DFT results

formula, space group, method, effective mass of electrons [m_e]
C24H22Cu2I2N4, P-1, r2SCAN+rVV10, 3.10